crystal, symmetry, theory, r2SCAN-based critical temperature within the isotropic Migdal–Eliashberg formalism [K]
NdNiSn, Pnma, isotropic Eliashberg theory in r2SCAN, 1.1
YCoGa₃Ge (yttrium cobalt gallium germanide), I4mm, isotropic Eliashberg theory in r2SCAN, 0.0